{"formula": "a free-standing (111) film of 8 cation layers cut from cubic P-43m ZrO2", "case": "bare, held to its symmetry", "xc": "r²SCAN+rVV10", "remark": "the same calculation in HSE06 missed its lab check; keeps its phase only while its symmetry is held; the k-mesh can miss a band edge", "ionisation energy (from the bulk band edge, face with the higher vacuum level) [eV]": 7.64, "ionisation energy (from the bulk band edge, face with the lower vacuum level) [eV]": 7.56}
{"formula": "a free-standing (110) film of 12 cation layers cut from polar orthorhombic (Pca21) HfO2", "case": "polar axis c, bare", "xc": "one-shot HSE06 on r²SCAN+rVV10 orbitals and geometries", "remark": "not checked against measurements; the k-mesh can miss a band edge", "ionisation energy (mean of both faces) [eV]": 6.60, "electron affinity (mean of both faces) [eV]": 1.38, "theoretical band gap (counting any surface states) [eV]": 5.22}
{"formula": "a free-standing (100) film of 5 cation layers cut from brookite (Pbca) TiO2", "case": "indexed on a 9.2 × 5.4 × 5.1 Å cell, bare", "xc": "one-shot HSE06 on r²SCAN+rVV10 orbitals and geometries", "remark": "this method missed its lab check; the k-mesh can miss a band edge", "ionisation energy (from the bulk band edge, face with the higher vacuum level) [eV]": 8.90, "ionisation energy (from the bulk band edge, face with the lower vacuum level) [eV]": 8.74}
{"formula": "a free-standing (011) film of 8 cation layers cut from monoclinic (P21/c) Hf0.5Zr0.5O2", "case": "Hf and Zr in alternate planes, bare", "xc": "one-shot HSE06 on r²SCAN+rVV10 orbitals and geometries", "remark": "this method missed its lab check; the k-mesh can miss a band edge", "ionisation energy (from the bulk band edge, mean of both faces) [eV]": 7.04}